First-principles data

Calculations on CoNiCu6 (space group R3m) with PBEsol yield an a-axis length of 2.497 angstrom, a lattice constant c of 49.18 angstrom, a crystal density of 9.360 g cm⁻³, a mean nearest-neighbor separation of 2.477 angstrom and a shortest nearest-neighbor distance of 2.418 angstrom. Calculations on a sheet of SnInS2Br (space group P21/m) (2 layers) with HSE06 yield a theoretical lowest direct bandgap of 2.351 eV. Calculations on GaSBr (space group Pmn2_1, No. 31) with r²SCAN+D3(BJ) yield a cell volume per atom of 25.5 Å³/atom. Calculations on a neutral Zr vacancy (8-fold site) in Ni2Zr3Ge4 (space group C2/m, No. 12) (27-atom supercell) with HSE06 yield an electronic DOS in a window of about ±0.4 eV centered on the Fermi energy of 0.367 states/eV per atom. With LDA, we obtain for GaAl4PAs4 (space group Imm2, No. 44) a theoretical electronic band gap of 1.35 eV. With OFR2, we obtain for a neutral Ga-on-In antisite defect (site 1 of 3) in In3Ga3SeTe5 (space group Cm, No. 8) (36-atom supercell, referenced to the pure elements) (remark: doubtful: it includes the strain energy of another functional's geometry) a defect formation energy of 0.05 eV. With BEEF-vdW, we obtain for a neutral Au vacancy (site 1 of 3) in Ca2Au4AgAl3 (space group P-4m2) (30-atom cell) an electronic DOS in a window of about ±0.4 eV centered on the Fermi energy of 0.430 states/eV per atom. With r2SCAN, we obtain for La2PdRh (space group Pm) a B_0 of 76 GPa. Calculations on a Lu substitutional on Ta in rhombohedral Ba2BiTaO6 (1 out of 4) with r2SCAN (remark: doubtful) yield a cell spin magnetic moment of 1.977 μ_B. Calculations on BiSbAs2 (space group R3m) with HSE06+D3(BJ) yield an electronic DOS in a window of about ±0.4 eV centered on the Fermi energy of 0.179 states/eV per atom. With PET-OMat-S (machine-learned potential), we obtain for Ca5Au4Ge (space group P4/mmm, No. 123) a ΔE_f of -0.74 eV per atom. With EAM (force field), we obtain for PtPd8 (space group I4/mmm, No. 139) a Voigt–Reuss–Hill shear modulus of 54.96 GPa, an E_VRH of 150.6 GPa, an elastic stiffness coefficient c11 of 280.5 GPa, an elastic stiffness coefficient c12 of 127.2 GPa, an elastic stiffness coefficient c13 of 171.8 GPa and an elastic stiffness coefficient c33 of 238.3 GPa. Calculations on a Pd substitutional on Ni (12-fold site) in Ni2AuCu (space group P4mm, No. 99) (1 out of 16) with r2SCAN yield an electronic DOS in a window of about ±0.4 eV centered on the Fermi energy of 0.765 states/eV per atom, an electron spin polarization in an energy window around E_F of -58.50 %, a cell spin magnetic moment of 9.807 μ_B and a highest spin magnetic moment among all atomic sites of 0.756 μ_B. Calculations on HfZr3Mo4Si4 (space group Pm, No. 6) with SevenNet-l3i5 (machine-learned potential) yield a ΔE_f of -0.74 eV per atom. Calculations on CaPtPdGe2 (space group I-4m2, No. 119) with PBEsol yield an a-axis length of 4.284 angstrom, a lattice constant c of 10.08 angstrom, a crystal density of 8.738 g cm⁻³, a mean nearest-neighbor separation of 2.647 angstrom and a mean bond length at the Pd site for 4-fold coordination of 2.489 angstrom. With r²SCAN+SOC, we obtain for TaNb2Mo5C8 (space group Pm, No. 6) an electronic DOS in a window of about ±0.4 eV centered on the Fermi energy of 0.451 states/eV per atom. With HSE06, we obtain for Ba3AuAg3(001) surface (space group C2/m, No. 12) (slab thickness = 15.9 Å) a theoretical electronic band gap of 0.00 eV. Calculations on a neutral O interstitial defect in YCuF6 (space group R-3, No. 148) (32-atom supercell, referenced to the pure elements) with r²SCAN+D3(BJ) yield a defect formation energy of 2.41 eV. With HSE06, we obtain for ZrNi2Al5 (space group I4/mmm, No. 139) a theoretical electronic band gap of 0.00 eV. With LDA, we obtain for Pb3SnS4(10-10) surface (space group R-3m, No. 166) (slab thickness = 3.6 Å) an EA of 4.12 eV. With PBEsol, we obtain for Pd8Ga2Ge (space group Immm, No. 71) a softest optical mode frequency at q = 0 (negative if unstable) of 76.55 1/cm. With LDA, we obtain for Ta2Cr3Fe (space group R-3m, No. 166) (remark: doubtful: it includes the strain energy of another functional's geometry) a ΔE_f of -0.14 eV per atom. Calculations on a neutral P-on-S antisite defect in a sheet of Ag2CdP2S6 (33-atom supercell) with HSE06 (remark: doubtful) yield an EA of 5.13 eV. With r2SCAN, we obtain for an In substitutional on Cd (site 1 of 3) in MgCd5Te6 (space group R3, No. 146) (1 out of 10) an a-axis length of 8.049 angstrom, a lattice constant c of 22.81 angstrom, a ⟨d_NN⟩ (dopant site, 4-fold coordination) of 2.975 angstrom and a per-atom volume change ΔV/V_0 of 1.482 %.